Ge2TeSe (R3m) was studied in rev-vdW-DF2, where its ρ equals 5.76 g/cm³ and its decomposition energy (negative if stable) equals 12 meV per atom.
tetragonal ZrPb₆O₈ (I4/mmm, #139) was studied in r2SCAN, where its shear modulus equals 21 GPa and its Young's modulus of elasticity equals 52 GPa.